Simulation summary

BiInO4 (Cmmm) was studied in HSE06 with spin-orbit coupling where it matters, over all directions, where its electron effective mass equals 0.16 m₀.
Within r2SCAN+rVV10, LiBeBO3 (P-1) is found to have an electron effective mass of 0.65 m₀.